Simulation summary

r2SCAN meta-GGA gives non-crystalline ZrSi (atomic ratio Zr:Si = 60:40) (remark: a learned potential made the glass) a density of 5.654 g cm⁻³, a mean coordination number ⟨r⟩ of 11.757, a bond length averaged over all bonds of 3.017 angstrom and a ΔE_form of -0.624 eV per atom.